1. Ge1 O3 Sn1 in Cmcm: HSE06 D_calc 6.030 g/cm³, average nearest-neighbor distance 1.982 angstrom, unit cell dimension a 2.907 angstrom, unit-cell edge length b 12.06 angstrom, length of lattice vector c 7.523 angstrom, ⟨dNN⟩ (Sn site, 8-fold coordination) 2.665 angstrom
2. Fe5 Ni7 in Cmmm: HSE06 cell volume per atom 11.7 Å3/atom
3. H1 Rh1 S2 in Pmn21: r2SCAN+D3(BJ) cell volume per atom 15.6 Å3/atom
4. W3MoCu2Al10 in P4/mmm, +1% biaxial strain in the (001) plane, other dimensions held: r2SCAN average nearest-neighbor distance 2.683 angstrom, shortest Cu–X distance (X in the first shell) 2.683 angstrom, maximum distance from Cu to its first-shell neighbors 2.725 angstrom
5. Al1 Au2 Sn1 Y1 in P4/nmm: PBEsol formation energy -0.64 eV atom⁻¹
6. I3 Pb1 Tl1 in Cmcm, +1.2% (001) biaxial strain: HSE06@PBE theoretical smallest valence-to-conduction band gap at the same k-point 2.749 eV; vs measured: unstrained I3 Pb1 Tl1 (Cmcm): band gap 2.3 eV
7. C10H8 in P21/c, at p = 1.5 GPa: r2SCAN+D3(BJ) average electron effective mass 2.72 m₀
8. Ag2 Au3 Ba1 Mg1 in C2: N12 electronic density of states near the Fermi level (within about 0.2 eV) 0.348 states/eV per atom